Calculated properties

Formula, System, Theory, Remark, Formal-charge ionic polarization [μC/cm²]
rutile TiO2 with 2 Ga for Ti and 1 O vacancy in 8 formula units, "lowest arrangement found, (101) film clamped to the lattice of IrO2, space group P1, the ideal rutile cell's axes", PBEsol, not checked against measurements; for one orientation of the dopants; the film keeps a shear from its dopants' order; undoped rutile TiO2 comes out much too soft; includes local shifts around the defects, 11.9
perovskite BaTiO₃ with 2 K for Ba and 1 O vacancy per 8 formula units, "lowest-energy configuration found, zero stress, space group Cm, pseudocubic axes with a ≤ b ≤ c", LDA, "not checked against measurements; the cell is polar, so this may be a frozen ferroelectric's response; includes local shifts around the defects", 17.6
rutile TiO₂ with 1 Ti replaced by B and 1 interstitial hydrogen in a supercell of 16 formula units, "lowest-energy configuration found, relaxed to zero stress, space group P1, parent rutile axes with a ≤ b", LDA, "not checked against measurements; the rutile cell can't hold a distortion that may lower it; the cell is polar, so this may be a frozen ferroelectric's response; undoped rutile TiO2 comes out much too soft; includes local shifts around the defects", 20.2
perovskite-type CaTiO₃ incorporating 1 Sc on the Ti sublattice and 1 H in the interstices per 8 formula units, "minimum-energy configuration among those sampled, fully optimized, P1 symmetry, a ≤ b ≤ c in pseudocubic notation", LDA, "not checked against measurements; the cell is polar, so this may be a frozen ferroelectric's response; includes local shifts around the defects", 7.7
perovskite (SrZrO₃)_8 cell with Bi occupying 2 of the Sr positions and 1 more left vacant, "lowest-energy configuration found, zero stress, space group Pm, pseudocubic axes with a ≤ b ≤ c", PBEsol, "not checked against measurements; the cell is polar, so this may be a frozen ferroelectric's response; includes local shifts around the defects", 10.4
perovskite-type BaTiO₃/CaTiO₃ superlattice with (111) interfaces, "1:1 layering, zero stress, R3, pc axes labelled a ≤ b ≤ c", PBEsol, "not checked against measurements; the cell is polar, so this may be a frozen ferroelectric's response", 32.6
perovskite-phase CaTiO₃ with Bi occupying 1 of the Ca sites and Sc occupying 1 of the Ti sites in 8 formula units, "space group P1, single quasi-random configuration, relaxed stress-free cell, referred to pseudocubic axes a ≤ b ≤ c", LDA, "not checked against measurements; the perovskite cell's tilts and polarity may come from its cation order; functionals disagree on how polar it is; the cell is polar, so this may be a frozen ferroelectric's response; includes local shifts around the defects", 6.4
anatase polymorph of TiO₂ with 1 Lu and 1 Ta incorporated substitutionally at Ti sites for every 16 formula units, "most stable configuration found, fully relaxed, Pm symmetry, ideal anatase axes, a ≤ b", PBEsol, "not checked against measurements; the cell is polar, so this may be a frozen ferroelectric's response; includes local shifts around the defects", 1.5
rutile TiO2 with 1 Sc for Ti and 1 Sb for Ti in 16 formula units, "lowest arrangement found, stress-free, space group Fmm2, the ideal rutile cell's axes a ≤ b", PBEsol, "not checked against measurements; functionals disagree on whether it's polar; the cell is polar, so this may be a frozen ferroelectric's response; undoped rutile TiO2 comes out much too soft; includes local shifts around the defects", 10.2
perovskite-phase BaTiO₃ with Ca occupying 2 of the Ba sites and Hf occupying 2 of the Ti sites in 8 formula units, "single SQS, zero stress, space group Cm, pseudocubic a ≤ b ≤ c", LDA, "not checked against measurements; the cell is polar, so this may be a frozen ferroelectric's response; includes local shifts around the defects", 28.5
8-formula-unit SrTiO₃ perovskite supercell with 4 Pb substituted for Sr, "1 SQS cell, unstressed, sp. gr. P42mc, a_pc ≤ b_pc ≤ c_pc", r2SCAN+rVV10, "not checked against measurements; the cell is polar, so this may be a frozen ferroelectric's response; omits the quantum motion that keeps real SrTiO3 non-polar; includes local shifts around the defects", 35.9
sulfur-alloyed rutile TiO₂ containing 1 S in place of O per 16 formula units, "stress-free, space group Fmm2, the ideal rutile cell's axes a ≤ b", r2SCAN+rVV10, "not checked against measurements; the rutile cell can't hold a distortion that may lower it; the cell is polar, so this may be a frozen ferroelectric's response; undoped rutile TiO2 comes out much too soft; includes local shifts around the defects", 4.1